r²SCAN+rVV10 gives tetragonal NiCoHfSi2 (space group I-4m2, tetragonal) a calculated bandgap of 0.0 eV.
PBEsol+D3 predicts that monoclinic Zn2SO (space group Pm, monoclinic) has a hole effective mass (harmonic mean over directions) of 0.457 m₀ and a highest Γ-point phonon frequency of the simulation cell of 524.1 1/cm.
rVV10 predicts that monoclinic ordered SbSe1.5S0.5 (space group Cm, monoclinic) has an E_f of -0.2 eV/atom.
HSE06 predicts that GaNb2C MAX phase (+1.5% biaxial strain in the (0001) plane) (remark: without LO-TO splitting) has a top zone-centre optical mode of 650 1/cm.
HSE06 predicts that tetragonal Al3Ag2Ta (space group P4mm, tetragonal) has a lowest optical-branch frequency at the BZ center (negative for an imaginary mode) of 33.01 1/cm.
LDA gives hexagonal MoP (space group P6_3/mmc, hexagonal) an E_f of -0.7 eV/atom.
r²SCAN predicts that trigonal CoCs2S2F (space group P-3m1, trigonal) (+1.5% uniaxial strain along [0001]) (remark: without LO-TO splitting) has a top zone-centre optical mode of 333 1/cm.
r²SCAN predicts that Al3NP2 (space group P3m1) (at 5 GPa) has a calculated direct band gap of 0.642 eV.
r²SCAN predicts that ScRhAu2 (space group P4/mmm) (+3% uniaxial strain along [110]) has a mean transverse normal strain of -1.075 %.
HSE06 predicts that triclinic Nb2Ta2Hf (space group P-1, triclinic) has a volume of 19 Å³/atom.
r²SCAN+SOC gives tetragonal SnHgAg2S4 (space group I-42m, tetragonal) (+1% uniaxial strain along [001]) a volume of 25 Å³/atom.
TM gives Fe2Ni2Tl (space group R-3m) an E_f of 0.2 eV/atom.